First-principles data

diamond cubic silicon (Fd-3m), Au on a lattice site complexed with Li in an interstitial position, +1 charge state, S = 3/2, near-C3v symmetry
functional: r2SCAN on HSE06 geometries
remark: the ground state is unsure
sum of Au atomic spin populations: 0.42 electrons
sum of Li atomic spin populations: 0.07 electrons
sum of Si atomic spin populations: 2.52 electrons